DFT results

LAK on r2SCAN geometries run on amorphous In-Ga oxide (In:Ga = 1:5), O atom (bonded to 3 Ga at 1.87 to 1.94 Å), defect-free, quenched sample 5 (remark: such values missed their lab check; a learned potential made the glass) finished: ¹⁷O NMR quadrupolar coupling parameter C_Q = 6.25 MHz
RPBE//rev-vdW-DF2 run on the reaction Co(iPr-amd)2* → Co(CH3CH(CH3)NC(CH2)NCH(CH3)CH3)(iPr-amd)* + H* on Si-terminated CoSi2(111) precovered with 4.0 CH3 per nm², 1.49 nm² cell, iPr-amd: N,N'-diisopropylacetamidinate (remark: the clean surface was searched harder than the layer; may be bound too weakly, as this method favours another spin; it binds differently on the clean surface) finished: ΔΔE_TS (covered − clean, each vs. gas phase) = 0.96 eV
r2SCAN on HSE06 geometries run on aluminum nitride, complex of a Zr-for-Al substitution and a Zr-for-Al substitution (Zr_Al–Zr_Al), charge -1, spin 1/2, about Cs symmetry, nucleus: Al with 4 N at 1.87 to 1.89 Å, 2.82 Å from the atom with the most spin, mean of 2 alike finished: aluminum-27 nuclear quadrupole coupling eQV_zz/h = -3.27 MHz, local spin population from Voronoi analysis = 0.049 electrons
harmonic transition-state theory on r2SCAN+rVV10//rev-vdW-DF2 run on surface reaction SiH2I2* → SiH2I* + I* on silicon-terminated Mo3Si(110) precovered with 3.7 N(CH3)2/nm², 1.35 nm² cell (remark: the same calculation in rev-vdW-DF2 missed its lab check on clean surfaces' barriers; the layer rearranges into a higher form than its reference, and a lower one may exist; the search may have missed a lower arrangement of the layer; any barrier to entering the layer is left out) finished: log₁₀ of the reaction probability per gas-surface collision at 300 °C, without blocking by the layer = 0.0